DFT results

1. wurtzite AlN in P63mc, O on N's site next to O on N's site, charge -1, spin 1/2, about C1 symmetry, nucleus: Al with 3 N at 1.94 to 1.98 Å and 1 Al at 2.54 Å, 3.0 Å from the atom with the most spin: DFT-HSE06 (remark: this charge is never the stable one; the isotropic part lacks core polarization) a_iso(²⁷Al) -70.9 MHz, ²⁷Al anisotropic hyperfine constant b (A∥ = a + 2b) 12.4 MHz